crystal, case, theory, remark, effective coordination number averaged over Ca sites, average Ca bond length [Å], average q_Bader(Ca) [e], minimum distance between Ca and the oxygen vacancy [Å], mean per-bond change in bond vector at large distances from the dopants [Å]
unsupported 6-cation-layer ZrO₂ (001) slab cleaved from the monoclinic P21/c phase, "2×1 cell, bare, doped with 1 Ca for Zr and 1 O vacancy per 54 Å² cell, dopants in the second cation layer", r2SCAN+rVV10, not checked against measurements; includes a move of the O vacancy to the surface, 6.4, 2.353, 1.58, 4.11, 0.01